First-principles data

When AuInAsBr (P3m1, No. 156) (on the lattice of AuInAsI) is calculated with PBEsol+D3, the density of states within about 0.2 eV of the Fermi energy is 0.569 states/eV per atom and the mean magnitude of the group velocity on the Fermi surface is 3.140 10⁵ m/s.
When In3GaSb2As2 (P-4m2, No. 115) is calculated with PET-OMAD-S (machine-learned potential) (remark: without LO-TO splitting), the maximum zone-center phonon frequency (no LO-TO splitting) is 227 1/cm.
When Ag2Tl2AsCl (Pmn21, No. 31) (+1% uniaxial strain along [001]) is calculated with PBE, the density of states within about 0.4 eV of the Fermi energy is 0.131 states/eV per atom, the E_strain is -0.049 meV atom⁻¹ and the σ_uniaxial (tensile > 0) is 0.015 GPa.
When TiHf2NbO8 (Cmm2, No. 35) (+4.5% shear strain between [001] and [100]) is calculated with LDA, the magnetization M is 0.07 μ_B/atom.